DFT results

GaAlBr4 in Pnna was studied in HSE06, where its calculated direct gap E_g^dir equals 5.04 eV, its D_calc equals 3.11 g/cm^3 and its E_compound − E_competing phases equals -20 meV atom⁻¹.
Within Boltzmann equation in r2SCAN+U, ZnMnSnO4 in P4_122 (remark: without scattering by spins) is found to have a lattice thermal conductivity anisotropy κ_max/κ_min at room temperature (r2SCAN+U, BTE) of 1.13, a smallest eigenvalue of the κ_lat tensor (r2SCAN+U, T = 300 K) of 6.07 W m-1 K-1 and an average lattice thermal conductivity at room temperature from the Boltzmann transport equation with r2SCAN+U of 6.34 W m-1 K-1.